First-principles data

We ran r2SCAN+rVV10//rev-vdW-DF2 on Si2H6* → SiH3SiH2* + H* on NiSi(111) (Ni/Si-terminated) with 1.3 nm⁻² of preadsorbed N,N'-diisopropylacetamidinate (1.54 nm² cell, iPr-amd: N,N'-diisopropylacetamidinate) (remark: the same calculation in rev-vdW-DF2 missed its lab check on clean surfaces' barriers; the layer rearranges into a higher form than its reference, and a lower one may exist; the barrier may be far too high, as the top wasn't joined to the reactant; no saddle, as the path falls straight to the products) and found that its maximum of the proposed path's energy profile (separately adsorbed products set to zero) is 1.66 eV.
When the reaction SiH4* → SiH3* + H* on Ru(10-15) precovered with 5.9 Si per nm² (1.35 nm² cell) is calculated with r2SCAN+rVV10//rev-vdW-DF2 (remark: the same calculation in rev-vdW-DF2 missed its lab check on clean surfaces' barriers; no saddle was found on the path), the maximum of the proposed path's energy profile (separately adsorbed products set to zero) is 1.25 eV and the barrier along the proposed path, relative to the gas-phase reactant is -2.25 eV.